Simulation summary

Q: What does r2SCAN+rVV10 give for C substituting for Si at the coincidence interface of C54 TiSi$_2$(001) with two sheets of graphene (substituting on the most open Si site, one solute atom per 0.59 nm², matched at 1:4 surface cells, rotated by 0.1°, graphene strained by -2.8% and -3.4%, with a the shortest axis and c the longest) (remark: not checked against measurements; an idealized interface, with no sites tried inside the graphene)?
A: The segregation energy from its most stable form, off the lattice sites beside an empty Si site, in bulk TiSi2 (negative if bound) is -2.20 eV.